{"compound": "amorphous Ga-Zn mixed oxide with a molar Ga-to-Zn ratio of 1:1", "system": "Zn atom (bonded to 4 O at 1.91 to 2.01 Å), defect-free, quenched sample 3", "method": "HSE06 on r2SCAN geometries", "remark": "such values missed their lab check; a learned potential made the glass", "⁶⁷Zn quadrupole coupling constant (C_Q) [MHz]": -13.1}
{"compound": "amorphous Ga-Zn mixed oxide with a molar Ga-to-Zn ratio of 1:5", "system": "Zn atom (bonded to 4 O; 3.00 Å from the defect) at an O vacancy (charge +2; the missing O was bonded to 4 Zn; nearest metals Zn at 2.1 Å, Zn at 2.4 Å, Zn at 2.6 Å, Zn at 3.0 Å and Ga at 3.2 Å)", "method": "HSE06 on r2SCAN geometries", "remark": "such values missed their lab check; a learned potential made the glass; includes a lasting rearrangement of the glass; the sign means little, as η is near 1", "⁶⁷Zn quadrupole coupling constant (C_Q) [MHz]": -24.5}
{"compound": "a-InGaZnO (In:Ga:Zn = 5:1:6)", "system": "Zn atom (with a share of the trapped electrons; neighbours O at 1.92, 2.03 and 2.11 Å; nearest metal In at 2.56 Å; 1.76 Å from the defect) at an O vacancy with one H 3.7 Å away (charge -1; as H on metal; the missing O was bonded to 2 In and 2 Zn; the metals nearest to the vacant site are Zn at 1.8 Å, In at 2.0 Å, Zn at 2.3 Å, In at 2.7 Å and In at 3.4 Å)", "method": "HSE06 on r2SCAN geometries", "remark": "such values missed their lab check; a learned potential made the glass; it may ionize in a larger cell; metals trap two of the electrons, and in HSE06 such forms are almost never as stable as charge +1", "⁶⁷Zn quadrupole coupling constant (C_Q) [MHz]": -19.7, "quadrupolar asymmetry": 0.69}
{"compound": "amorphous In-Zn mixed oxide with a molar In-to-Zn ratio of 1:5", "system": "Zn atom (with a share of the trapped electrons; neighbours O at 1.93, 2.00 and 2.05 Å; nearest metal Zn at 2.59 Å; 1.72 Å from the defect) at an O vacancy (charge 0; the missing O was bonded to 1 In and 3 Zn; nearest metals Zn at 1.7 Å, Zn at 1.7 Å, Zn at 1.7 Å, In at 2.5 Å and In at 3.4 Å)", "method": "r²SCAN", "remark": "such values missed their lab check; a learned potential made the glass", "⁶⁷Zn quadrupole coupling constant (C_Q) [MHz]": 16.4, "quadrupolar asymmetry": 0.69}
{"compound": "amorphous In-Zn mixed oxide with a molar In-to-Zn ratio of 1:2", "system": "Zn atom (bonded to 4 O at 1.92 to 2.06 Å), defect-free, quenched sample 5", "method": "HSE06 on r2SCAN geometries", "remark": "such values missed their lab check; a learned potential made the glass", "⁶⁷Zn quadrupole coupling constant (C_Q) [MHz]": 21.5}
{"compound": "amorphous In-Zn mixed oxide with a molar In-to-Zn ratio of 1:3", "system": "Zn atom (bonded to 5 O; 3.75 Å from the defect) at an O vacancy with one H 4.1 Å away (charge -1; as H on metal; the missing O was bonded to 1 In and 3 Zn; the metals nearest to the vacant site are In at 1.4 Å, Zn at 1.8 Å, Zn at 2.1 Å, Zn at 2.7 Å and Zn at 3.3 Å)", "method": "HSE06 on r2SCAN geometries", "remark": "such values missed their lab check; a learned potential made the glass; it may ionize in a larger cell; metals trap two of the electrons, and in HSE06 such forms are almost never as stable as charge +1", "⁶⁷Zn quadrupole coupling constant (C_Q) [MHz]": -12.9}
{"compound": "a-InGaZnO (In:Ga:Zn = 3:1:1)", "system": "Zn atom (bonded to 4 O; 3.33 Å from the defect) at an O vacancy holding one H (charge -1; as H on metal; the missing O was bonded to 4 In; nearest metals In at 2.1 Å, In at 2.1 Å, In at 2.5 Å, In at 2.6 Å and In at 2.8 Å)", "method": "HSE06 on r2SCAN geometries", "remark": "such values missed their lab check; a learned potential made the glass; it may ionize in a larger cell; metals trap two of the electrons, and in HSE06 such forms are almost never as stable as charge +1", "⁶⁷Zn quadrupole coupling constant (C_Q) [MHz]": 15.9}
{"compound": "a-InGaZnO (In:Ga:Zn = 1:4:1)", "system": "Zn atom (bonded to 5 O; 3.80 Å from the defect) at interstitial H (charge +1; as a hydroxyl; nearest metals Zn at 2.5 Å, Ga at 2.5 Å, Ga at 2.6 Å, Zn at 2.6 Å and Ga at 2.7 Å)", "method": "r²SCAN", "remark": "such values missed their lab check; a learned potential made the glass; the sign means little, as η is near 1", "⁶⁷Zn quadrupole coupling constant (C_Q) [MHz]": 10.6, "quadrupolar asymmetry": 0.92}
{"compound": "amorphous In-Zn mixed oxide with a molar In-to-Zn ratio of 1:1", "system": "Zn atom (bonded to 4 O at 1.92 to 2.09 Å), defect-free, quenched sample 7", "method": "r²SCAN", "remark": "such values missed their lab check; a learned potential made the glass; the sign means little, as η is near 1", "⁶⁷Zn quadrupole coupling constant (C_Q) [MHz]": -22.4, "quadrupolar asymmetry": 0.95}
{"compound": "amorphous Ga-Zn mixed oxide with a molar Ga-to-Zn ratio of 2:1", "system": "Zn atom (bonded to 5 O; 3.81 Å from the defect) at interstitial H (charge +1; as a hydroxyl; nearest metals Ga at 2.4 Å, Zn at 2.5 Å, Ga at 2.5 Å, Ga at 2.6 Å and Zn at 3.3 Å)", "method": "r²SCAN", "remark": "such values missed their lab check; a learned potential made the glass", "⁶⁷Zn quadrupole coupling constant (C_Q) [MHz]": -23.2, "quadrupolar asymmetry": 0.72}
{"compound": "amorphous In-Zn mixed oxide with a molar In-to-Zn ratio of 5:1", "system": "Zn atom (bonded to 4 O; 3.36 Å from the defect) at an O vacancy (charge 0; the missing O was bonded to 3 In; nearest metals In at 1.8 Å, In at 1.9 Å, In at 2.2 Å, Zn at 3.4 Å and Zn at 3.5 Å)", "method": "LAK on r2SCAN geometries", "remark": "such values missed their lab check; a learned potential made the glass; it may ionize in a larger cell; includes a lasting rearrangement of the glass", "⁶⁷Zn quadrupole coupling constant (C_Q) [MHz]": 14.5}
{"compound": "a-InGaZnO (In:Ga:Zn = 2:3:1)", "system": "Zn atom (bonded to 4 O; 2.79 Å from the defect) at an O vacancy (charge +2; the missing O was bonded to 1 In and 2 Ga; nearest metals Ga at 2.3 Å, Ga at 2.4 Å, In at 2.6 Å, Zn at 2.8 Å and Ga at 3.1 Å)", "method": "LAK on r2SCAN geometries", "remark": "such values missed their lab check; a learned potential made the glass; includes a lasting rearrangement of the glass", "⁶⁷Zn quadrupole coupling constant (C_Q) [MHz]": 18.0}
{"compound": "amorphous In-Ga-Zn oxide (In:Ga:Zn = 1:3:6)", "system": "Zn atom (bonded to 4 O; 2.19 Å from the defect) at an O vacancy (charge +2; the missing O was bonded to 1 In and 3 Zn; nearest metals Zn at 2.2 Å, Zn at 2.2 Å, Zn at 2.3 Å, In at 2.4 Å and Zn at 3.0 Å)", "method": "HSE06 on r2SCAN geometries", "remark": "such values missed their lab check; a learned potential made the glass; includes a lasting rearrangement of the glass", "⁶⁷Zn quadrupole coupling constant (C_Q) [MHz]": 21.0}
{"compound": "a-InGaZnO (In:Ga:Zn = 2:1:3)", "system": "Zn atom (bonded to 4 O; 3.49 Å from the defect) at interstitial H (charge -1; as H on metal; nearest metals In at 1.8 Å, Ga at 1.9 Å, Zn at 2.5 Å, Zn at 3.2 Å and In at 3.3 Å)", "method": "r²SCAN", "remark": "such values missed their lab check; a learned potential made the glass; usually not the lowest form at this charge; includes a lasting rearrangement of the glass", "⁶⁷Zn quadrupole coupling constant (C_Q) [MHz]": -19.0, "quadrupolar asymmetry": 0.38}
{"compound": "amorphous Ga-Zn oxide (Ga:Zn = 1:2)", "system": "Zn atom (bonded to 5 O; 2.94 Å from the defect) at an O vacancy holding two H (charge +2; as one H on metal and a hydroxyl; the missing O was bonded to 4 Zn; nearest metals Zn at 1.8 Å, Zn at 1.9 Å, Zn at 2.1 Å, Zn at 2.4 Å and Zn at 3.4 Å)", "method": "HSE06 on r2SCAN geometries", "remark": "such values missed their lab check; a learned potential made the glass", "⁶⁷Zn quadrupole coupling constant (C_Q) [MHz]": 13.3}
{"compound": "a-InGaZnO (In:Ga:Zn = 1:1:2)", "system": "Zn atom (bonded to 4 O at 1.90 to 2.00 Å), defect-free, quenched sample 8", "method": "r²SCAN", "remark": "such values missed their lab check; a learned potential made the glass", "⁶⁷Zn quadrupole coupling constant (C_Q) [MHz]": -10.6, "quadrupolar asymmetry": 0.21}
{"compound": "amorphous In-Ga-Zn oxide (In:Ga:Zn = 2:1:2)", "system": "Zn atom (bonded to 4 O; 3.02 Å from the defect) at interstitial H (charge -1; as H on metal; nearest metals Ga at 1.7 Å, In at 1.8 Å, Zn at 3.0 Å, In at 3.0 Å and Zn at 3.1 Å)", "method": "HSE06 on r2SCAN geometries", "remark": "such values missed their lab check; a learned potential made the glass; usually not the lowest form at this charge; includes a lasting rearrangement of the glass", "⁶⁷Zn quadrupole coupling constant (C_Q) [MHz]": 15.6}